Simulation summary

ordered Hf0.5Ti0.5O2(001) surface (C2/m, No. 12), 21.7 Å thin film / DFT (PBE) (remark: doubtful: it includes the strain energy of another functional's geometry) / surface formation energy: 0.82 J/m²
AuGe2(311) surface (Fm-3m, No. 225), 9.3 Å thin film / MS2 (remark: doubtful: it includes the strain energy of another functional's geometry) / surface formation energy: 0.76 J/m²
lutetium nitride (LuN) (Fm-3m, No. 225), (001) surface plane, 14.3 Å thin film / PBE+D3(BJ) / surface formation energy: 1.65 J/m²
ordered Zr0.5Ti0.5O2(010) surface (P2/c, No. 13), 11.0 Å thin film / SevenNet-0 (machine-learned potential) / surface formation energy: 1.45 J/m²
AlInO3(10-10) surface (P63/mmc, No. 194), 8.5 Å thin film / DFT (PBEsol) / surface formation energy: 1.05 J/m²
Cd3F2Br4(100) surface (I4/mmm, No. 139), 4.0 Å thin film / PET-MAD-S 1.6 (machine-learned potential) / surface formation energy: 0.23 J/m²
GeTiO4(100) surface (Cmmm, No. 65), 13.0 Å thin film / rigid-ion Morse (force field) / surface formation energy: 1.84 J/m²
Li3In(110) surface (Fm-3m, No. 225), 7.0 Å thin film / DFT (PBEsol) (remark: doubtful: it includes the strain energy of another functional's geometry) / surface formation energy: 0.72 J/m²
rock-salt TiN (Fm-3m), (001) surface, 6.4 Å film / RPBE (remark: doubtful: it includes the strain energy of another functional's geometry) / surface formation energy: 0.97 J/m²
Hf2CO(10-10) surface (R-3m, No. 166), 4.7 Å thin film / DFT (PBE) / surface formation energy: 2.24 J/m²
SrAl4(100) surface (I4/mmm, No. 139), 6.6 Å thin film / PET-MAD-S 1.6 (machine-learned potential) / surface formation energy: 0.90 J/m²
TiMo(010) surface (Cmmm, No. 65), 11.6 Å thin film / EAM (force field) / surface formation energy: 1.76 J/m²
CoNi2Cu3(110) surface (Pmmm, No. 47), 6.2 Å thin film / EAM (force field) / surface formation energy: 1.64 J/m²
lithium metatitanate (Li2TiO3) (Immm, No. 71), (010) surface plane, 7.9 Å thin film / rigid-ion Morse (force field) / surface formation energy: 1.23 J/m²
FePd (R-3m), (10-10) surface, 5.5 Å film / SevenNet-l3i5 (machine-learned potential) / surface formation energy: 1.45 J/m²
ordered GeS0.5Te0.5(010) surface (Cm, No. 8), 6.0 Å thin film / DFT (PBE) / surface formation energy: 0.29 J/m²
TaNbO5(010) surface (Cm, No. 8), 7.7 Å thin film / SevenNet-l3i5 (machine-learned potential) / surface formation energy: 0.64 J/m²
B2 cobalt aluminide(110) surface (Pm-3m, No. 221), 8.0 Å thin film / EAM (force field) / surface formation energy: 2.84 J/m²
CaPd2Ge2(100) surface (I4/mmm, No. 139), 6.4 Å thin film / DFT-LDA (remark: doubtful: it includes the strain energy of another functional's geometry) / surface formation energy: 1.21 J/m²
indium monosulfide (InS) (Pnnm, No. 58), (010) surface plane, 10.7 Å thin film / r2SCAN meta-GGA (remark: doubtful: it includes the strain energy of another functional's geometry) / surface formation energy: 0.93 J/m²
CrSn2 (P6422), (0001) surface, 12.4 Å film / DFT-LDA (remark: doubtful: it includes the strain energy of another functional's geometry) / surface formation energy: 0.75 J/m²
Nb2SC(010) surface (Imm2, No. 44), 4.8 Å thin film / PET-MAD-S 1.6 (machine-learned potential) / surface formation energy: 2.38 J/m²
AuCu2Sn(100) surface (Ama2, No. 40), 4.3 Å thin film / DFT (PBE) (remark: doubtful: it includes the strain energy of another functional's geometry) / surface formation energy: 0.70 J/m²
ordered Mg0.5Zn0.5O(11-20) surface (P3m1, No. 156), 8.2 Å thin film / PET-OMat-S (machine-learned potential) / surface formation energy: 1.13 J/m²
sodium lutetium sulfide (NaLuS2) (R-3m, No. 166), (11-20) surface plane, 5.7 Å thin film / PBE+D3 (remark: doubtful: it includes the strain energy of another functional's geometry) / surface formation energy: 1.27 J/m²
Ga4AlAs5 (I-4), (100) surface, 9.1 Å film / PET-MAD-S 1.6+D3(BJ) (machine-learned potential) / surface formation energy: 1.28 J/m²
silver (Ag) (R-3m, No. 166), (0001) surface plane, 21.8 Å thin film / PET-OMat-S (machine-learned potential) / surface formation energy: 0.69 J/m² [experimental value: Ag (Fm-3m): mean surface energy 1.14 J/m² (crystal-vapor)]
Ba2YTaO6 (Fm-3m), (110) surface, 6.0 Å film / MACE-MPA-0+D3(BJ) (machine-learned potential) / surface formation energy: 1.52 J/m²
delafossite CuInO2 (R-3m), (10-10) surface, 4.8 Å film / DFT (PBE) / surface formation energy: 1.34 J/m²
Hf2VRh (P4/mmm), (110) surface, 6.8 Å film / r2SCAN meta-GGA (remark: doubtful: it includes the strain energy of another functional's geometry) / surface formation energy: 2.23 J/m²
TiCrSe2(11-20) surface (P-3m1, No. 164), 5.4 Å thin film / DFT-LDA (remark: doubtful: it includes the strain energy of another functional's geometry) / surface formation energy: 1.08 J/m²
MnP-type PtGe (Pnma), (100) surface, 8.6 Å film / PET-OMAD-S (machine-learned potential) / surface formation energy: 1.50 J/m²